Crystal  Symmetry  Functional  Modulus of rigidity [GPa]  Modulus of elasticity in tension [GPa]
orthorhombic B2 Ba1 O13 S3  Pnma, No. 62  r²SCAN  25  60
Cr3Si-type Mo3Os  -  PBEsol  131  345
Ga7AlAs8  F-43m  r2SCAN+rVV10  47  117
HoPt7  Fm-3m  r²SCAN  62  170
trigonal Bi2 Ge2 S5  P-3m1, No. 164  r2SCAN+rVV10  27  67
hexagonal Fe1 Gd1 Ni4  P-6m2, No. 187  r²SCAN  72  186
Ti3Sb  Pm-3n  r²SCAN  64  164
monoclinic La1 N4 Zr5  C2/m, No. 12  r²SCAN  92  234
hexagonal Fe3 Mn1 Nb2  P6_3/mmc, No. 194  r²SCAN  91  230
orthorhombic Mg2 Pt1 Sr1  Cmcm, No. 63  r2SCAN+rVV10  23  59
Li2SrI4  Cmmm  r2SCAN+rVV10  10  24
orthorhombic Co13 Ga3  Amm2, No. 38  r²SCAN  79  208
tetragonal Bi1 Cu2 O4  I4_1/a, No. 88  r2SCAN+U  49  133
tetragonal perovskite PbVO3  -  r2SCAN+U  45  109
rhombohedral Bi1 In1 Te2  R-3m, No. 166  r2SCAN+rVV10  25  61
orthorhombic Ba2 In1 Te5 Y1  Cmc2_1, No. 36  r2SCAN+rVV10  18  46
CsSbSe2  P-1  r2SCAN+rVV10  9  24
monoclinic Be1 Mg1 P4 Si2  C2, No. 5  r2SCAN+rVV10  52  132
hexagonal B1 Ba3 O3 Sb1  P6_3/mmc, No. 194  r2SCAN+rVV10  29  73
Hf3Ge2  P4/mbm  r2SCAN+rVV10  96  236
cubic Mo1 N4 Sc3  I-43m, No. 217  r²SCAN  171  415
orthorhombic C2 Ga1 Nb4  Cmcm, No. 63  r²SCAN  108  279
Sr3Al2P4  C2/c  r2SCAN+rVV10  34  86
cubic Au1 Pb1 Y1  F-43m, No. 216  LDA  42  108
orthorhombic Li1 Mn1 O4 V1  Cmcm, No. 63  r²SCAN  49  126
cubic Mo1 Si1  P2_13, No. 198  r²SCAN  126  319
α-silver gallium oxide  R-3m, No. 166  r2SCAN+rVV10  48  132
orthorhombic CaFe2O4 (calcium ferrite)  Cmcm, No. 63  r2SCAN+U  91  233
orthorhombic S3 Sb1 Sc1  Pnma, No. 62  r2SCAN+rVV10  24  59
triclinic ordered NiGe0.125Si0.875  P-1, No. 2  r²SCAN  89  228
hexagonal TlMgF3 (thallium magnesium fluoride)  P6_3/mmc, No. 194  r²SCAN  34  87
LiMgPd2Al2  P-3m1  r²SCAN  61  154